Computed values

r²SCAN shifted to the HSE06 gap run on Cs₂NiCdH₆ [Fm3̄m, No. 225] finished: α_dir(589 nm) = 0.00 per μm, ideal PCE at 0.5 μm absorber thickness (direct transitions only) = 15.3 %
r²SCAN+rVV10 run on C₅H₂N₂O₆U [C2/c, No. 15] finished: average electron effective mass = 12.00 m_0